DFT results

bare monoclinic ZrO2(-111), ligand transfer O* + CCl4 → O-CCl3* + Cl*, which hands Cl to a top Zr atom (originally bonded to 6 O), 1.33 nm² cell / rev-vdW-DF2//r2SCAN+rVV10 (remark: not checked against measurements) / adsorption energy before reaction (negative if bound): -0.65 eV
α-cristobalite SiO2(101) with 4.9 F per nm², etch step (*O)2SiF2 + H2O(g) → (*O)SiF2(OH) + *OH (H2O breaking the Si-O back bond; once the site has reacted with 1 HF), 1.63 nm² cell / HSE06-D3(BJ)//r2SCAN+rVV10 (remark: not checked against measurements) / adsorption energy before reaction (negative if bound): -0.23 eV / reaction energy (from the separated reactants to the product): 0.03 eV / reaction energy (from the separated reactants to the product, at the best site found): -0.26 eV
H-Si(111) surface with each top Si atom singly terminated, etch step (*Si)GeBr3 + H2O(g) → *SiH + GeBr3(OH)(g) (H2O breaking the last Ge-Si back bond), A_cell = 1.15 nm² / RPBE//r2SCAN+rVV10 (remark: not checked against measurements) / adsorption energy before reaction (negative if bound): 0.04 eV / reaction energy (from the separated reactants to the separated products): -0.07 eV / reaction energy (from the separated reactants to the adsorbed products, before desorption): 0.12 eV / desorption energy of the gaseous product: -0.19 eV
HfF4(100) + 1 HfF4 unit, ligand transfer F* + AlCl(CH3)2 → Cl* + AlF(CH3)2, which hands Cl to the added Hf atom (originally bonded to 6 F), 1.52 nm² slab cell / HSE06-D3(BJ)//r2SCAN+rVV10 (remark: not checked against measurements) / adsorption energy before reaction (negative if bound): -1.66 eV / reaction energy (from the separated reactants to the separated products): 0.03 eV / reaction energy (from the separated reactants to the adsorbed products, before desorption): -1.91 eV / desorption energy of the gaseous product: 1.94 eV
clean Si(001)-(2×1) with a top layer of Ge, reaction GeH4(g) → GeH3* + H* (dissociative adsorption) at the two atoms of one dimer (bare Ge and bare Ge), in-plane supercell area 2.36 nm² / HSE06-D3(BJ)//r2SCAN+rVV10 (remark: not checked against measurements) / adsorption energy before reaction (negative if bound): -0.46 eV / reaction energy (from the separated reactants to the product): -1.81 eV
H-covered In0.25Ga0.75N(000-1) surface, reaction Mg(C5H5)2(g) + H* → MgC5H5* + C5H6(g) (exchange with a surface group; the molecule's C atom bonds to the surface group's H atom, and the rest of the molecule stays on the surface) at a surface N atom, fractional H surface coverage 0.75, slab supercell with 1.11 nm² surface area per side / rev-vdW-DF2//r2SCAN+rVV10 (remark: not checked against measurements; one random arrangement of the alloy) / adsorption energy before reaction (negative if bound): -1.01 eV / reaction energy (from the separated reactants to the separated products): 0.04 eV / reaction energy (from the separated reactants to the adsorbed products, before desorption): -0.40 eV / desorption energy of the gaseous product: 0.44 eV
β-Si3N4(0001) with 6.0 NH2 and 6.0 NH per nm², etch step (*N)SiF3 + H2(g) → *NH + SiHF3(g) (H2 breaking the last Si-N back bond; once the site has reacted with 2 HF; the site also has a dative bond), 1.50 nm² cell / HSE06-D3(BJ)//r2SCAN+rVV10 with a CCSD(T) cluster correction (remark: not checked against measurements; the reference surface relaxed to a lower form) / adsorption energy before reaction (negative if bound): -0.08 eV / reaction energy (from the separated reactants to the separated products): 0.67 eV / reaction energy (from the separated reactants to the adsorbed products, before desorption): 0.17 eV / desorption energy of the gaseous product: 0.51 eV
clean a-HfO2, ligand transfer O* + Hhfac → O-H* + hfac*, which hands hfac to a top Hf atom (originally bonded to 5 O), 1.19 nm² slab cell / rev-vdW-DF2//r2SCAN+rVV10 (remark: not checked against measurements; one patch of a glass that a learned potential made) / adsorption energy before reaction (negative if bound): -1.36 eV / reaction energy (from the separated reactants to the product): -2.75 eV
TiN(111), with a full layer of NH in the places of the next N, reaction N-H* + HfCl4 → N-HfCl3* + HCl (first ligand exchange), 0.93 nm² cell / r2SCAN+rVV10 (remark: not checked against measurements) / adsorption energy before reaction (negative if bound): -1.55 eV / reaction energy (from the separated reactants to the separated products): -1.20 eV / reaction energy (from the separated reactants to the adsorbed products, before desorption): -1.64 eV / desorption energy of the gaseous product: 0.44 eV
anatase-TiO2 (101) surface without adsorbates, reaction SiMe3(NMe2) → SiMe3* + NMe2* (dissociative adsorption), in-plane supercell area 1.16 nm² / RPBE//r2SCAN+rVV10 (remark: not checked against measurements) / adsorption energy before reaction (negative if bound): 0.48 eV / reaction energy (from the separated reactants to the product): 0.71 eV
clean Ge0.875Sn0.125(001)-(2×1) strained to Ge (−1.9%), reaction PH3(g) → PH2* + H* (dissociative adsorption) at the two atoms of one dimer (bare Ge and bare Ge), in-plane supercell area 2.56 nm² / r2SCAN+rVV10 (remark: not checked against measurements; one random arrangement of the alloy) / adsorption energy before reaction (negative if bound): -1.03 eV / reaction energy (from the separated reactants to the product): -1.53 eV
otherwise H-covered 4H-SiC(0001) with bilayer steps, reaction SiCl4(g) → SiCl3* + Cl* (dissociative adsorption) at two neighbouring atoms of a step's edge (bare C and bare C), 2.62 nm² cell / rev-vdW-DF2//r2SCAN+rVV10 (remark: not checked against measurements) / adsorption energy before reaction (negative if bound): -0.35 eV / reaction energy (from the separated reactants to the product): -1.37 eV
clean Cu(110), etch step HCl(g) → Cl (on 2 Cu) + H (on 3 Cu) (HCl breaking its H-Cl bond), 1.08 nm² slab cell / RPBE//r2SCAN+rVV10 (remark: not checked against measurements) / adsorption energy before reaction (negative if bound): 0.13 eV / reaction energy (from the separated reactants to the product): -0.97 eV
F/H-terminated GaN(10-10) (one F per surface Ga, one H per surface N), etch step *NH + HF(g) → F (on 1 Ga) + *NH-H (HF splitting its H-F bond), A_cell = 0.99 nm² / RPBE//r2SCAN+rVV10 (remark: not checked against measurements) / adsorption energy before reaction (negative if bound): -0.20 eV / reaction energy (from the separated reactants to the product): 1.40 eV
clean GaN(10-10), with one In atom in the nearest like top site that isn't bonded to the site, reaction Ga(CH3)3(g) → Ga(CH3)2* + CH3* (dissociative adsorption; Ga(CH3)2 goes to the N atom and CH3 to the Ga atom) at two bonded surface atoms (bare Ga and bare N), 1.32 nm² cell / ωB97M-V//r2SCAN+rVV10 (remark: not checked against measurements) / adsorption energy before reaction (negative if bound): -1.79 eV / reaction energy (from the separated reactants to the product): -2.63 eV
clean Si(001)-2×1 with a single P atom at the nearest non-bonded equivalent surface site, reaction GeH4(g) → GeH3* + H* (dissociative adsorption) at the two atoms of one dimer (bare Si and bare Si), in-plane supercell area 2.36 nm² / HSE06-D3(BJ)//r2SCAN+rVV10 (remark: not checked against measurements) / adsorption energy before reaction (negative if bound): -0.49 eV / reaction energy (from the separated reactants to the product): -2.53 eV